Cd₆SSe₂Te₃ in #12 by r2SCAN meta-GGA -> mean distance from the Cd site to its 6 nearest neighbours 2.954 Å
Cd₃Sn₃Se₅Te in #12 by r2SCAN meta-GGA -> mean distance from the Cd site to its 6 nearest neighbours 2.958 Å